Crystal, Space group, System, Theory, Remark, VBM depth below vacuum [eV], observed
Cd₂SSe, Pmmn, "(100) surface, 3.9-Å-thick slab", LDA, -, 5.5, -
PbS (lead(II) sulfide), P2₁/m, "(010) surface, 4.0-Å-thick slab", r2SCAN, doubtful, 4.9, PbS (Fm-3m): ionisation energy 5 eV (photoemission threshold)